PET-MAD-S 1.6 (machine-learned potential) run on VWSi4 (P4/mmm), (101) facet, 8.8 Å thick finished: surface formation energy = 2.44 J/m^2
r2SCAN run on Zr2V3Ru (P63/mmc), (10-10) facet, 4.5 Å thick finished: surface formation energy = 2.36 J/m^2
rVV10 run on monoclinic AlNbO4, (110) facet, 3.6 Å thick (remark: doubtful: it includes the strain energy of another functional's geometry) finished: surface formation energy = 0.90 J/m^2
PBEsol run on Rb2SrSnTe4 (I-42m), (001) facet, 11.9 Å thick finished: surface formation energy = 0.46 J/m^2
PBEsol run on Cs2PdI2Cl4 (I4/mmm), (100) surface, 12.1 Å film finished: surface formation energy = 0.14 J/m^2
r²SCAN+rVV10 run on Nb2MnSi2 (P4/mbm), (100) facet, 9.5 Å thick (remark: not the ground state; doubtful: it includes the strain energy of another functional's geometry) finished: surface formation energy = 2.95 J/m^2
PET-MAD-S 1.6 (machine-learned potential) run on CaAg2GeF8 (Cmmm), (010) surface, 7.6 Å film finished: surface formation energy = 0.09 J/m^2
r²SCAN+rVV10 run on La4YSe5 (I4/mmm), (110) facet, 11.9 Å thick finished: surface formation energy = 0.71 J/m^2
r2SCAN run on ordered Ca2NBr0.5I0.5 (R-3m), (11-20) facet, 3.7 Å thick finished: surface formation energy = 0.53 J/m^2
r2SCAN run on MgFeF4 (C2/c), (001) surface, 5.3 Å film finished: surface formation energy = 0.72 J/m^2
r2SCAN run on Rb2RhCo2S4 (Fmmm), (110) facet, 4.9 Å thick finished: surface formation energy = 0.72 J/m^2
r2SCAN run on TaAu5 (C2/m), (100) facet, 11.9 Å thick finished: surface formation energy = 0.98 J/m^2
PBEsol run on Ag4SiO4 (P42/n), (001) facet, 4.6 Å thick finished: surface formation energy = 0.60 J/m^2
PBEsol run on Sc4Zr5 (I4/mmm), (110) surface, 13.5 Å film finished: surface formation energy = 1.25 J/m^2
mBEEF run on ordered Cd0.6Hg0.4S0.4Te0.6 (R3m), (11-20) facet, 6.6 Å thick (remark: doubtful: it includes the strain energy of another functional's geometry) finished: surface formation energy = 0.19 J/m^2
r2SCAN run on PbVAsO6 (P312), (11-20) facet, 5.0 Å thick finished: surface formation energy = 0.26 J/m^2